## Al (Fm3̄m, #225), interstitial P (Pᵢ), most stable site, P next to 6 Al, host Al displaced off the lattice sites, P taken from P2 gas
RPBE on rescaled r2SCAN geometries results
remark: not checked against measurements
solution energy without ZPE correction: 1.59 eV
impurity solution energy after r2SCAN zero-point correction: 1.62 eV

## Nb atom inserted into amorphous Mo₂C, relaxed from the largest voids, mean over sites
PBEsol on r2SCAN geometries results
remark: not checked against measurements; a learned potential made the glass
solution energy relative to bulk Nb: 0.44 eV